Calculated properties

crystal & space group & system & method & result \\
\hline
Ni$_{3}$CuGa$_{6}$ (01$\bar{1}$2) surface & P3m1 & non-spin-polarized & DFT-r2SCAN & surface energy 1.2 J/m² \\
KTi5O4Te2 & P4/mmm, #123 & - & DFT-r2SCAN & volume 17 Å³ per atom \\
TiSi$_{2}$O$_{6}$ & Pbcn & - & DFT-HSE06 & theoretical band gap 5.1 eV \\
La$_{2}$Cu(SeO$_{3}$)$_{4}$ (102) surface & P2$_{1}$/c & - & r2SCAN+U+rVV10 & surface energy 0.7 J/m² \\